First-principles data

| formula | space group | case | method | mean transverse strain [%] |
|---|---|---|---|---|
| Zr2As | I4/mmm | +2% uniaxial strain along [001] | r²SCAN | -0.481 |
| Al3In4As2Sb5 | R3m | +1% uniaxial strain along [0001] | r²SCAN | -0.221 |
| scheelite lanthanum orthoniobate | - | +1.5% uniaxial strain along [001] | r²SCAN | -0.344 |
| NiBa3O4 | R-3c | -1.2% uniaxial strain along [11-20] | r²SCAN | 0.404 |
| La6IrO12 | R-3 | +1.6% uniaxial strain along [0001] | HSE06 | -0.450 |
| Al2InN3 | P3m1 | -3% uniaxial strain along [0001] | r²SCAN | 0.677 |
| Ga2BP3 | P3m1 | +2.4% uniaxial strain along [0001] | r²SCAN | -0.421 |
| GaHf2N | P63/mmc | +1.5% uniaxial strain along [1-100] | r²SCAN | -0.364 |
| gamma''-Ni3Nb | I4/mmm | +1% uniaxial strain along [001] | r²SCAN | -0.330 |
| Ga2In3N4As | R3m | +1.5% uniaxial strain along [0001] | r²SCAN | -0.354 |
| SnHf2SSe5 | P3m1 | +2.4% uniaxial strain along [11-20] | r2SCAN+D3(BJ) | -0.510 |
| 2H-MoTe2 | P63/mmc | -0.5% uniaxial strain along [11-20] | r2SCAN+rVV10 | 0.106 |
| Si5C3 | I-42m | -1.5% uniaxial strain along [001] | r²SCAN | 0.390 |
| yttrium oxyselenide (Y2O2Se) | P-3m1 | -1% uniaxial strain along [11-20] | r²SCAN | 0.285 |
| K3TaSeTe3 | R3m | +1.6% uniaxial strain along [1-100] | HSE06 | -0.845 |
| AuAg3Se2 | R32 | +2% uniaxial strain along [11-20] | r²SCAN | -0.821 |
| NbTiO4 | I-4m2 | -1% uniaxial strain along [001] | GGA-PBEsol | 0.254 |
| SnSiGe2 | P3m1 | +4.5% uniaxial strain along [1-100] | r²SCAN | -0.878 |
| chalcopyrite magnesium silicon diphosphide | I-42d | +1% uniaxial strain along [110] | r²SCAN | -0.378 |
| SnRaLiNaSe4 | I-4 | +3.6% uniaxial strain along [001] | r²SCAN | -0.865 |
| PdPtHf4 | P4/mmm | +2.4% uniaxial strain along [001] | r²SCAN | -0.853 |
| 1T-SiTe2 | P-3m1 | -2% uniaxial strain along [11-20] | r2SCAN+D3(BJ) | 0.704 |
| TiMo3Si2C6 | P3m1 | +0.75% uniaxial strain along [0001] | r²SCAN | -0.225 |
| Au3RhHf2 | P4mm | +0.5% uniaxial strain along [110] | r²SCAN | -0.116 |